Calculated properties

With r2SCAN+rVV10 with HSE06 band edges, we obtain for F on the O site (F_O) in Ba2OTe (P4/nmm) a transition level ε(0/+) measured down from the CBM of 0.02 eV.